r²SCAN gives Ni3Sn4 [C2/m] an energy of formation of -0.2 eV/atom. In experiments on it, the formation enthalpy is -168 kJ/mol (298 K).

r²SCAN+rVV10 predicts that palladium diarsenide [I4/mmm] (remark: doubtful: it includes the strain energy of another functional's geometry) has an energy of formation of 0.0 eV/atom.

PBEsol predicts that ScInGaAlS6 [R3] (remark: doubtful: it includes the strain energy of another functional's geometry) has an energy of formation of -1.0 eV/atom.

r²SCAN gives HgAs2O6 [P-31m] an energy of formation of -1.2 eV/atom.

PBE predicts that In6As2PSb3 [P31m] has an energy of formation of -0.1 eV/atom.

PET-OMat-S (machine-learned potential) predicts that TaMoCN [P3m1] has an energy of formation of -0.4 eV/atom.

PBEsol predicts that Ca3SiGe5 [R3] (remark: doubtful: it includes the strain energy of another functional's geometry) has an energy of formation of -0.5 eV/atom.

PBEsol+D3(BJ) gives In5P3Sb2 [Imm2] (remark: doubtful: it includes the strain energy of another functional's geometry) an energy of formation of -0.1 eV/atom.

AM05 predicts that ZrTiSi2 [Pmn21] (remark: doubtful: it includes the strain energy of another functional's geometry) has an energy of formation of -0.9 eV/atom.

BLYP gives ScAlN2 [Pna21] (remark: doubtful: it includes the strain energy of another functional's geometry) an energy of formation of -1.6 eV/atom.

PBEsol gives HZO [I41/a] (remark: doubtful: it includes the strain energy of another functional's geometry) an energy of formation of -3.5 eV/atom.

PET-OMAD-S (machine-learned potential) predicts that B-alpha cesium tin iodide has an energy of formation of -1.1 eV/atom.

vdW-DF gives Ba2TiNbO6 [P4/mmm] (remark: doubtful: it includes the strain energy of another functional's geometry) an energy of formation of -3.3 eV/atom.

PBEsol gives InGaSTe [C2] an energy of formation of -0.3 eV/atom.

vdW-DF-C09 gives SnGeS2Se2 [Pm] (remark: doubtful: it includes the strain energy of another functional's geometry) an energy of formation of -0.4 eV/atom.

MACE-MPA-0 (machine-learned potential) predicts that MnV3Al2B4 [Cm] has an energy of formation of -0.6 eV/atom.

LDA gives Ga2AlAs2Sb [Pmn21] (remark: doubtful: it includes the strain energy of another functional's geometry) an energy of formation of -0.3 eV/atom.

PBE+D3 gives MgCdZnS3 [Cmc21] (remark: doubtful: it includes the strain energy of another functional's geometry) an energy of formation of -1.0 eV/atom.

r²SCAN predicts that Al4Sb3As [P-43m] (remark: doubtful: it includes the strain energy of another functional's geometry) has an energy of formation of -0.3 eV/atom.

WC predicts that LaYTa2O8 [P2] (remark: doubtful: it includes the strain energy of another functional's geometry) has an energy of formation of -3.3 eV/atom.

PET-OMat-S (machine-learned potential) gives Ca3AsBr3 [Pm-3m] an energy of formation of -1.9 eV/atom.

MACE-MPA-0+D3(BJ) (machine-learned potential) predicts that HfZrTi2O8 [Cm] has an energy of formation of -3.4 eV/atom.

LDA predicts that InAlBi2 [R-3m] (remark: doubtful: it includes the strain energy of another functional's geometry) has an energy of formation of 0.1 eV/atom.

PET-OMat-S (machine-learned potential) gives CsBaI3 [Pnma] an energy of formation of -1.8 eV/atom.

PET-OMAD-S (machine-learned potential) predicts that In2GaScAl2N6 [Cm] has an energy of formation of -0.9 eV/atom.

PBE predicts that GeSnSi2O8 [Pmmm] has an energy of formation of -2.0 eV/atom.

PET-MAD-S 1.6 (machine-learned potential) gives MoSeTe [P21/m] (remark: doubtful: it includes the strain energy of another functional's geometry) an energy of formation of -0.5 eV/atom.

PBEsol predicts that ZnSnBi2 [R3m] has an energy of formation of 0.1 eV/atom.

PBEsol predicts that Ta4NbMoC6 [Cm] has an energy of formation of -0.5 eV/atom.

PET-OMat-S (machine-learned potential) gives MnFe2Co2 [C2/m] an energy of formation of 0.0 eV/atom.

PBE predicts that Cd3InGaGeO8 [Cm] (remark: doubtful: it includes the strain energy of another functional's geometry) has an energy of formation of -1.3 eV/atom.

PBE gives La3ScGe3 [P-6m2] an energy of formation of -0.7 eV/atom.